DFT results

In5AlP6 [#115], at 1.5 GPa
functional: PBEsol
remark: without LO-TO splitting
highest-frequency Γ mode without LO–TO splitting: 413 cm⁻¹

ordered Hf0.4Ti0.6N [#139], uniaxial [001] strain of +2.4%
functional: PBE
V/N: 10.7 Å3/atom